Simulation summary

An O atom (bonded to 1 In and 3 Ga at 1.91 to 2.32 Å) in amorphous indium gallium oxide with an atomic In:Ga ratio of 1:2 (sample 7, generated by quenching, no defect introduced) was studied in HSE06 on r2SCAN geometries (remark: such values missed their lab check; a learned potential made the glass), where its ¹⁷O QCC (C_Q) equals 3.04 MHz.
An O atom (bonded to 2 In and 1 Ga; 3.94 Å from the defect) at an O vacancy holding two H (charge 0; as two H on metals; the missing O was bonded to 1 In, 1 Ga and 1 Zn; nearest metals Zn at 2.1 Å, Ga at 2.2 Å, In at 2.6 Å, Ga at 2.8 Å and Zn at 3.1 Å) in amorphous phase of In-Ga-Zn-O with 1:4:1 cation stoichiometry was studied in LAK on r2SCAN geometries (remark: such values missed their lab check; a learned potential made the glass), where its ¹⁷O QCC (C_Q) equals 5.08 MHz.
An O atom (bonded to 1 Ga and 3 Zn at 1.89 to 2.04 Å) in amorphous gallium zinc oxide with an atomic Ga:Zn ratio of 1:2 (sample 3, generated by quenching, no defect introduced) was studied in HSE06 on r2SCAN geometries (remark: such values missed their lab check; a learned potential made the glass), where its ¹⁷O QCC (C_Q) equals -2.69 MHz.
An O atom (bonded to 3 In and 1 Zn; 2.27 Å from the defect) at an O vacancy holding one H (charge -1; as H on metal; the missing O was bonded to 3 In and 1 Zn; nearest metals In at 1.9 Å, In at 2.1 Å, In at 2.6 Å, Zn at 2.7 Å and In at 2.9 Å) in amorphous indium zinc oxide with an atomic In:Zn ratio of 2:1 was studied in HSE06 on r2SCAN geometries (remark: such values missed their lab check; a learned potential made the glass; it may ionize in a larger cell; metals trap two of the electrons, and in HSE06 such forms are almost never as stable as charge +1), where its ¹⁷O QCC (C_Q) equals -4.07 MHz.
Within HSE06 on r2SCAN geometries, an O atom (bonded to 2 Ga and 1 Zn; 2.69 Å from the defect) at an O vacancy (charge +2; the missing O was bonded to 1 In and 2 Ga; nearest metals Ga at 2.0 Å, In at 2.4 Å, Ga at 3.0 Å, Ga at 3.1 Å and Ga at 3.2 Å) in amorphous phase of In-Ga-Zn-O with 1:2:1 cation stoichiometry (remark: such values missed their lab check; a learned potential made the glass) is found to have a ¹⁷O QCC (C_Q) of -5.15 MHz.
An O atom (bonded to 3 In and 1 Zn; 2.72 Å from the defect) at interstitial H (charge -1; as H on metal; nearest metals In at 1.9 Å, In at 2.0 Å, Zn at 2.3 Å, Zn at 2.8 Å and In at 3.2 Å) in amorphous In-Ga-Zn oxide (In:Ga:Zn = 3:1:2) was studied in LAK on r2SCAN geometries (remark: such values missed their lab check; a learned potential made the glass; usually not the lowest form at this charge), where its ¹⁷O QCC (C_Q) equals 3.45 MHz.
Within LAK on r2SCAN geometries, an O atom (bonded to 2 Ga and 1 Zn; 2.92 Å from the defect) at an O vacancy holding one H (charge +1; as H on metal; the missing O was bonded to 3 Ga; nearest metals Ga at 1.7 Å, Ga at 2.7 Å, Ga at 2.8 Å, Ga at 3.1 Å and Ga at 3.4 Å) in amorphous gallium zinc oxide with an atomic Ga:Zn ratio of 5:1 (remark: such values missed their lab check; a learned potential made the glass; the sign means little, as η is near 1) is found to have a ¹⁷O QCC (C_Q) of 5.08 MHz.
An O atom (bonded to 2 Ga and 2 Zn at 1.85 to 2.32 Å) in amorphous Ga-Zn oxide (Ga:Zn = 1:1) (defect-free, quenched sample 8) was studied in HSE06 on r2SCAN geometries (remark: such values missed their lab check; a learned potential made the glass), where its ¹⁷O QCC (C_Q) equals 4.76 MHz.
An O atom (bonded to 2 In and 1 Ga; 3.30 Å from the defect) at an O vacancy with one H 2.1 Å away (charge -1; as H on metal; the missing O was bonded to 3 Ga; the metals nearest to the vacant site are Ga at 1.7 Å, In at 1.7 Å, Ga at 2.7 Å, Ga at 3.3 Å and Ga at 3.4 Å) in amorphous indium gallium oxide with an atomic In:Ga ratio of 1:1 was studied in HSE06 on r2SCAN geometries (remark: such values missed their lab check; a learned potential made the glass; metals trap two of the electrons, and in HSE06 such forms are almost never as stable as charge +1; includes a lasting rearrangement of the glass), where its ¹⁷O QCC (C_Q) equals 4.75 MHz.
An O atom (bonded to 1 In and 2 Zn at 1.86 to 2.12 Å) in amorphous phase of In-Ga-Zn-O with 5:1:6 cation stoichiometry (sample 5, generated by quenching, no defect introduced) was studied in HSE06 on r2SCAN geometries (remark: such values missed their lab check; a learned potential made the glass), where its ¹⁷O QCC (C_Q) equals 5.20 MHz.
An O atom (bonded to 3 In; 2.64 Å from the defect) at an O vacancy (charge +2; the missing O was bonded to 2 In and 1 Ga; nearest metals Ga at 2.0 Å, In at 2.0 Å, In at 2.5 Å, In at 3.4 Å and In at 3.4 Å) in amorphous In-Ga oxide (In:Ga = 2:1) was studied in r²SCAN (remark: such values missed their lab check; a learned potential made the glass), where its ¹⁷O QCC (C_Q) equals 4.54 MHz and its EFG asymmetry parameter η equals 0.47.
An O atom (bonded to 1 In and 3 Zn; 2.41 Å from the defect) at an O vacancy holding one H (charge -1; as H on metal; the missing O was bonded to 3 In and 1 Zn; nearest metals In at 1.6 Å, In at 2.0 Å, Zn at 2.3 Å, In at 2.7 Å and In at 3.6 Å) in amorphous indium zinc oxide with an atomic In:Zn ratio of 1:3 was studied in LAK on r2SCAN geometries (remark: such values missed their lab check; a learned potential made the glass; it may ionize in a larger cell; metals trap two of the electrons, and in HSE06 such forms are almost never as stable as charge +1), where its ¹⁷O QCC (C_Q) equals 3.31 MHz.
An O atom (bonded to 1 In and 2 Ga; 3.38 Å from the defect) at interstitial H (charge +1; as a hydroxyl; nearest metals Ga at 2.4 Å, In at 2.5 Å, Ga at 2.5 Å, Ga at 2.8 Å and Ga at 3.0 Å) in amorphous phase of In-Ga-Zn-O with 2:3:1 cation stoichiometry was studied in HSE06 on r2SCAN geometries (remark: such values missed their lab check; a learned potential made the glass; includes a lasting rearrangement of the glass), where its ¹⁷O QCC (C_Q) equals 4.84 MHz.
An O atom (bonded to 3 Ga; 2.26 Å from the defect) at interstitial H (charge -1; as H on metal; nearest metals Ga at 1.6 Å, Ga at 1.9 Å, Ga at 2.6 Å, Ga at 2.9 Å and Ga at 3.0 Å) in amorphous indium gallium oxide with an atomic In:Ga ratio of 1:5 was studied in HSE06 on r2SCAN geometries (remark: such values missed their lab check; a learned potential made the glass; usually not the lowest form at this charge), where its ¹⁷O QCC (C_Q) equals 5.13 MHz.
An O atom (bonded to 3 In and 1 Ga; to 2 In and 1 Ga without the defect; 2.51 Å from the defect) at an O vacancy with one H 6.8 Å away (charge +1; as H on metal; the missing O was bonded to 2 In, 1 Ga and 1 Zn; the metals nearest to the vacant site are Zn at 1.9 Å, In at 1.9 Å, Ga at 2.3 Å, In at 2.5 Å and In at 3.4 Å) in amorphous phase of In-Ga-Zn-O with 3:2:1 cation stoichiometry was studied in r²SCAN (remark: such values missed their lab check; a learned potential made the glass; includes a lasting rearrangement of the glass), where its ¹⁷O QCC (C_Q) equals 1.04 MHz and its EFG asymmetry parameter η equals 0.25.
An O atom (bonded to 1 Ga and 2 Zn at 1.80 to 2.02 Å) in amorphous gallium zinc oxide with an atomic Ga:Zn ratio of 2:1 (sample 4, generated by quenching, no defect introduced) was studied in r²SCAN (remark: such values missed their lab check; a learned potential made the glass; the sign means little, as η is near 1), where its ¹⁷O QCC (C_Q) equals -3.17 MHz and its EFG asymmetry parameter η equals 0.92.